Calculations on a H interstitial (H_i) in In2Mg4N (space group Cmmm, #65) with r²SCAN yield a binding energy E_b of one inserted H atom of -0.53 eV, a change in cell volume induced by one extra hydrogen atom of 2.7 Å³ and a change in total magnetic moment of the cell on adding one H atom of 0.00 μB. Calculations on RbAsSeS5 (space group Pmn21, #31) with r²SCAN+rVV10 yield a crystal density of 2.93 g/cm³, an energy above the lowest-energy combination of other phases of 58 meV per atom and an atomization energy per atom of 3.09 eV/atom. With r²SCAN, we obtain for Ca4Y2GeSe5 (space group C2/m) a calculated band gap E_g of 0.43 eV. With r²SCAN, we obtain for PbCuSm(0001) surface (space group P63mc, #186) a γ_surf of 1.31 J/m^2. Calculations on Ti5Re3OsPd (space group P4/mmm) with r²SCAN yield a volume per atom of 15.0 A^3/atom. With r²SCAN, we obtain for Ta6Ba3Si4O26 (space group P-62m, #189) a crystal density of 6.15 g/cm³, an energy above the lowest-energy combination of other phases of -29 meV per atom and an atomization energy per atom of 6.98 eV/atom. With HSE06, we obtain for AmAlN2 (space group Fdd2, #43) a calculated band gap E_g of 1.75 eV. With r²SCAN, we obtain for the (114) surface of FeCoAl2 (space group I4/mmm) a work function φ of 4.28 eV. With r²SCAN, we obtain for Y3Si6N11 (space group P4bm, #100) a crystal density of 4.12 g/cm³, an energy above the lowest-energy combination of other phases of -44 meV per atom and an atomization energy per atom of 6.19 eV/atom. Calculations on Be10MgC4N2 (space group P-4m2, #115) with r²SCAN yield a G of 179 GPa and a Young modulus of 410 GPa. With vdW-DF3-opt2, we obtain for PbSnS2 (space group Cm) a volume per atom of 25.1 A^3/atom. Calculations on a B dopant on a C site (BC) in GeSi14C15 (space group Cm, #8) with the study of a defect (r²SCAN+rVV10, against HSE06's band edges) yield a defect formation energy (DFE) with E_F at the center of the band gap, under defect-favoring growth conditions of 1.90 eV. With HSE06, we obtain for Zn2Ga2S5 (space group P1) a calculated lowest direct bandgap of 3.00 eV and a calculated fundamental gap including spin–orbit effects of 2.99 eV. Calculations on AlY2O4I (space group Pbcm, #57) with r²SCAN+rVV10 yield a total magnetic moment per atom of 0.00 μ_B/atom. Calculations on Ti3CO (space group C2/c, #15) with r²SCAN yield a volume per atom of 11.7 A^3/atom. Calculations on YTlS2 (space group R-3m, #166) with r²SCAN+rVV10 yield a volume per atom of 25.8 A^3/atom.